r²SCAN run on monoclinic (P21/c) ZrO2 with La on 6.25% of the cation sites and compensating vacancies on 1.56% of the O sites, clamped to the polar phase's (111) plane at +3% biaxial strain, in its own lowest orientation, one quasi-random Zr30La2O63 cell (remark: not checked against measurements) finished: mean strain-clamped static permittivity, electronic plus ionic = 22.8, strain-clamped static relative permittivity normal to the film, long axis at about 55° and twofold axis at about 55° to the normal, which lies in the obtuse angle = 22.6, orientationally averaged ε∞ = 4.93, smallest principal component of the clamped static dielectric tensor = 19.0, second-largest principal static permittivity at constant strain = 23.4, largest principal low-frequency dielectric constant, clamped (fixed strain) = 26.1
r2SCAN+rVV10 run on Al-Ta co-doped m-HfO2 (P21/c), 6.25 cat% Al and 6.25 cat% Ta, Hf28Al2Ta2O64 SQS supercell, one configuration, matched to the polar phase's (001) plane at 0% biaxial strain, own lowest-energy orientation finished: Bader charge of Al (average) = 2.60 e, Bader charge of Hf (average) = 2.72 e, Bader charge of Ta (average) = 3.04 e, Bader charge of O (average) = -1.37 e
ωB97M(2)//PBE0-D3(BJ) run on gas-phase reaction [Ti(NH2)4]2 → 2 Ti(NH2)4 (remark: not checked against measurements) finished: dissociation enthalpy (T = 298 K) = 118.5 kJ/mol
r²SCAN run on amorphous InGaZnO4 (a-InGaZnO4), O atom (bonded to 1 In and 3 Zn at 1.94 to 2.20 Å), undefected host, quenched structure no. 5 (remark: such values missed their lab check; a learned potential made the glass) finished: C_Q(¹⁷O) = 3.47 MHz, electric field gradient asymmetry parameter = 0.80
ωB97X-D3(BJ) run on gaseous SiF3(OAc), name: (acetato)trifluorosilane finished: largest ∠F–Si–O = 158 degrees, O–Si–O interatomic angle = 52 degrees
optB88-vdW//rev-vdW-DF2 run on reaction Ru(dmbd)(CO)3(g) → Ru(s) + 5 C(s) + 3/2 CO2(g) + 5/2 CH4(g), dmbd: 2,3-dimethylbutadiene (remark: this method missed its lab check, putting depositions too far uphill) finished: E_elec(products) − E_elec(reactants) = -3.24 eV, ΔG_rxn (200 °C, each gas at 1 bar) = -4.90 eV, ΔG_rxn (300 °C, each gas at 1 bar) = -5.21 eV, ΔG_rxn (400 °C, each gas at 1 bar) = -5.51 eV
r²SCAN run on zinc blende Si0.5Ge0.5, interstitial H atom next to an interstitial O atom, an ordered alloy, charge +1, C1 symmetry, local vibrational mode: the 2nd highest of 5 found about its light atoms, a bend or wag of H across its bond to O (remark: further local modes may be missing) finished: harmonic frequency ω = 1131 1/cm, harmonic mode frequency ω (64-site supercell, Brillouin zone sampled at one point) = 1122 1/cm, harmonic frequency ω with the defect oxygen atom labeled as ¹⁸O instead of ¹⁶O = 1127 1/cm
ωB97M-V without VV10//ωB97X-D3(BJ) run on gaseous BMe3(PH3), name: trimethyl(phosphine)boron finished: dipole moment μ = 3.42 D
rev-vdW-DF2 run on Rh(acac)3 on Rh(111) precovered with 7.6 × 10¹⁴ H atoms/cm², 1.57 nm² cell, acac: acetylacetonate finished: net charge of the adsorbed species by Bader analysis = -0.66 e, Δφ on adsorption = -1.51 eV, maximum harmonic vibrational wavenumber of the adsorbate = 3111 1/cm
harmonic transition-state theory on optB88-vdW//rev-vdW-DF2 run on reaction Cu(dmap)2* → Cu(dmap)* + dmap* on Al-terminated θ-CuAl2(001) precovered with 1.6 dmap per nm², 1.83 nm² cell, dmap: 1-dimethylamino-2-propoxide (remark: the same calculation in rev-vdW-DF2 missed its lab check on clean surfaces' barriers; the surface itself rearranges; the layer rearranges into a higher form than its reference, and a lower one may exist; the barrier may be far too high, as the top wasn't joined to the reactant; no saddle, as the path falls straight to the products; may be too fast, as any rise to the separated fragments isn't counted) finished: log10 of the reactive sticking probability at 300 °C, assuming no blocking by the layer = 0.0
detailed balance with unit sticking on rev-vdW-DF2 run on cyclo[CH2CH2CH2CHCH] adsorbed on MoSi2(112), tetragonal polymorph, Si-terminated (remark: this method missed its lab check on binding energies) finished: log10 of the desorption rate constant in s⁻¹ at 200 °C = 4.3, log10 of the desorption rate constant in s⁻¹ at 300 °C = 6.7, log10 of the desorption rate constant in s⁻¹ at 400 °C = 8.4
DLPNO-CCSD(T)/CBS//B3LYP-D4 plus ωB97M-V/SMD solvation run on breaking of the Ge-O bond in a cluster model of SiGe, GeH2(SiH3)-OH, on reaction with HCl in the aqueous phase, 3 additional explicit water molecules, 1 M preassociated etchant, associative pathway (remark: this method missed its lab check) finished: relative Gibbs energy of the pre-reactive complex (25 °C, separated reactants as zero) = 8.1 kJ/mol, ΔG_TS1 vs. isolated reactants (Ge–Cl bond making plus 2 H transfers, T = 25 °C) = 30.7 kJ/mol, G_rel of the intermediate (adduct, 25 °C, separated reactants as reference) = -7.5 kJ/mol, Gibbs free energy change from the separated reactants to the product complex at 25 °C = -12.0 kJ/mol
transition-state theory on HSE06-D3(BJ)//r2SCAN+rVV10 run on Cu2O(100) slab with 5.6 bridge-bonded OH per nm² (native Cu oxide model), trimethylaluminium adsorbed, in-plane cell area 1.43 nm² (remark: not checked against measurements) finished: Arrhenius Ea for molecular desorption at 250 °C = 1.41 eV, common logarithm of k_des in s⁻¹ for the molecularly adsorbed species leaving intact at 150 °C = 1.2, common logarithm of k_des in s⁻¹ for the molecularly adsorbed species leaving intact at 250 °C = 4.4, common logarithm of k_des in s⁻¹ for the molecularly adsorbed species leaving intact at 350 °C = 6.5, common logarithm of k_des in s⁻¹ for the molecularly adsorbed species leaving intact at 450 °C = 8.1
PBE0-D3(BJ) run on the gas-phase reaction RhCp(C2H4)2 + H2 → RhH(C2H4)2 + CpH (remark: not checked against measurements) finished: enthalpy change of the reaction at 298 K = 162.2 kJ/mol, ΔS of reaction at T = 298 K and p = 1 bar = 62 J/(mol K)
ωB97M-V//ωB97X-D3(BJ) run on gas-phase dissociation Ru(EtCp)(CO)⁺ → Ru(EtCp)⁺ + CO (remark: not checked against measurements) finished: ΔE of dissociation at 0 K = 1.53 eV
HSE06 (relaxed in HSE06) run on O at an interstitial site in amorphous Ga-Zn oxide (Ga:Zn = 5:1 at. ratio), at a site where it rests at charge 0 as a peroxide ion, with O bonded to Ga at 1.87 Å, and O bonded to Ga at 1.87 Å, Ga at 2.11 Å (remark: a learned potential made the glass; not checked against measurements, and a related check on crystals missed; one site in one model; includes a lasting rearrangement of the glass) finished: effective two-electron correlation energy (U_eff) = -0.73 eV
HSE run on hexagonal BN, substitutional Si on the N site (remark: not checked against measurements) finished: max. stable charge state q = 3 e, lowest stable charge state q = -1 e
scalar-relativistic r2SCAN run on isolated neutral C–As atom pair, lowest electronic state found, unrestricted calculation finished: ⟨S²⟩ at 0.4 Å = 0.75, ⟨S²⟩ at 0.45 Å = 0.75, ⟨S²⟩ at 0.5 Å = 0.75, ⟨S²⟩ at 0.6 Å = 0.75, ⟨S²⟩ at 0.7 Å = 0.75, ⟨S²⟩ at 0.8 Å = 0.75
transition-state theory on optB88-vdW//r2SCAN+rVV10 run on amorphous SiO2 with 4.1 OH/nm², RuO4 adsorbed on a full inhibitor layer of trimethoxy(phenyl)silane (bound by SiPh(OMe)3 + H* → SiC8H11O2* + CH4O; 2.1 per nm²), less one molecule per cell,, 1.45 nm² supercell, gas pressure 10 Pa (remark: not checked against measurements; one patch of a glass that a learned potential made; the reference layer relaxed to a lower form; the slab has a lower form; with estimated vibrations) finished: log10(equilibrium coverage) of the molecularly adsorbed species at 250 °C, as a fraction of sites and with reactions neglected = -5.7
a collision-limit estimate on ωB97M-V//PBE0-D3(BJ) run on gas-phase reaction YCp2(NH2) → YCp2 + NH2 (remark: not checked against measurements) finished: upper bound on log10(k∞/s⁻¹) at 200 °C = -28.6, upper bound on log10(k∞/s⁻¹) at 300 °C = -20.4, upper bound on log10(k∞/s⁻¹) at 400 °C = -14.6
RPBE//rev-vdW-DF2 run on the reaction Ir(CH2CHCH2)3(g) + 1/2 [Al(N(CH3)2)3]2(g) → IrAl(s) + 3 CH3CHCH2(g) + 3 HCN(g) + 3 CH4(g) (remark: this method missed its lab check, putting depositions too far uphill) finished: E_elec(products) − E_elec(reactants) = -0.91 eV, ΔG_rxn (200 °C, each gas at 1 bar) = -7.34 eV, ΔG_rxn (300 °C, each gas at 1 bar) = -8.55 eV, ΔG_rxn (400 °C, each gas at 1 bar) = -9.75 eV
ωB97M-V//ωB97X-D3(BJ) run on CoI(CO)2⁻ formation through loss of neutral CO in DEA to gaseous CoI(CO)3 (remark: not checked against measurements; a ground state's spin is unsure; spin-contaminated) finished: 0 K thermochemical limit for the reaction = -0.79 eV
r2SCAN on r2SCAN+rVV10 geometries run on Sc_Al–V_N complex at the 180° (21-30) domain wall in wurtzite AlN, IDB* with kinks 2.5 u.c. apart, migration step = shift of the existing kinks, q = +1, r1 = (0.333, 0.667, 0), r2 = (0.333, 0.667, -0.5) (fractional, nonpolar parent cell), A_wall = 82 Å² per defect (remark: not checked against measurements) finished: DW migration barrier, defect-free, same wall area = 1.027 eV
B2GP-PLYP-D3(BJ)//ωB97X-D3(BJ) run on C2H⁻ + F dissociation channel of electron attachment to an isolated C2HF molecule, parent molecule: fluoroacetylene (remark: not checked against measurements) finished: 0 K thermochemical limit for the reaction = 2.58 eV